Calculated properties

According to r²SCAN, volume diffusion of carbon in molybdenum (remark: this method missed its lab check) has a substitutional carbon energy relative to the most stable carbon state there of 1.39 eV and an excess energy of C on an interstitial site over the most favorable C configuration there of 0.00 eV.

At the PBEsol on rescaled r2SCAN geometries level, an unsupported 2.94-nm-thick nanosheet with (110) faces, made of molybdenum disilicide [I4/mmm] (13-atomic-layer slab, ordered N adsorption on the top side at a coverage of 5.6 × 10¹⁴ atoms/cm²) (remark: this method missed its lab check on elements' work functions) shows a (Φ_top + Φ_bottom)/2 of 4.60 eV.

At the r2SCAN+rVV10 level, a surface Pt atom (bonded to 9 Pt, and to O of the adsorbate; level with the adsorbate-free surface's top heavy atom; one of 2 alike) beside the adsorbed product of the step OMe* → H2C=O* + H* (earlier: OMe is adsorbed alone) on clean (111) surface of platinum (adsorption density 0.94 nm⁻²) (remark: the program warned about the relaxation's electronic state; the product may have lower forms) shows a minimum Pt–Pt bond length of 2.69 Å, a longest Pt-Pt bond distance of 2.91 Å and a Pt(surface)-O(adsorbate) bond distance of 2.18 Å.

According to DD-RSH-CAM, Fe on Mo's site in 2H-MoTe2 [P63/mmc] (remark: this charge state isn't settled) has a nearest-neighbor Fe-Te distance (charge state -2) of 2.68 Å and a distance of the Fe atom from the lattice site, charge -2 of 0.03 Å.